Simulation summary

PBE gives PtIrGe2 (Pmc21, No. 26) a volume per atom of 16.3 Å^3/atom. EAM (force field) predicts that Al4NiPt3 (R3, No. 146) (+3% uniaxial strain along [11-20], other dimensions held) has a strain energy per atom of 5.235 meV per atom and an applied uniaxial stress (σ > 0 for tension) of 3.468 GPa. PBEsol gives Mg2OsH6 (Fm-3m) (+2% biaxial strain in the (111) plane) a volume per atom of 8.3 Å^3/atom. LDA (VWN) gives V2Nb3CN4 (Amm2, No. 38) (+4.5% biaxial strain in the (010) plane) a near-Fermi-level density of states (DOS, window half-width ≈ 0.2 eV) of 0.429 states/eV per atom. MACE-MPA-0 (machine-learned potential) gives ScInAl2Se6 (R3) a B0 of 61 GPa. PBE+D3 gives Ga5InSe4S2 (Cm, No. 8) (+1.2% biaxial strain in the (100) plane) a calculated band gap Eg of 0.82 eV. Stillinger-Weber (force field) gives Cd4SSeTe2 (P3m1, No. 156) (P3m1 order with 20% unlike pairs) a volume per atom of 29.9 Å^3/atom. PBE gives Zr2SrBaO6 (P4/mmm, No. 123) (-2.4% biaxial strain in the (110) plane) a unit-cell parameter a of 4.191 angstrom, a unit-cell parameter c of 8.208 angstrom, a mass density of 5.803 g cm⁻³, a mean nearest-neighbour distance of 2.234 angstrom, a minimum distance from Ba to its nearest neighbors of 2.902 angstrom and a longest Ba bond length in the first coordination shell of 3.023 angstrom. r²SCAN+D3(BJ) predicts that Sn3CuO4 (P4mm, No. 99) (+1.6% biaxial strain in the (001) plane) has a unit-cell parameter a of 3.864 angstrom, a unit-cell parameter c of 8.881 angstrom, a mass density of 6.058 g cm⁻³, a mean nearest-neighbour distance of 2.132 angstrom, a minimum distance from Sn to its nearest neighbors of 2.222 angstrom and a longest Sn bond length in the first coordination shell of 2.248 angstrom. PBEsol+D3(BJ) predicts that diopside (calcium magnesium metasilicate) (remark: doubtful: it includes the strain energy of another functional's geometry) has a formation energy of -3.02 eV/atom. In experiments on it, the formation enthalpy is -3.323 eV/atom (diopside, 298 K). LDA gives 27R-silicon carbide (R3m, No. 160) (+1% biaxial strain in the (0001) plane) an electron effective mass m* of 0.38 m0. When unstrained SiC (phase not stated) is measured, the electron mass is 0.6 m_e. PBEsol gives B2 RhTi (Pm-3m, No. 221) a formation energy of -0.72 eV/atom. When RhTi (phase not stated) is measured, the formation enthalpy is -143 kJ/mol (calorimetry at 1400 K, high-temperature mixing calorimetry).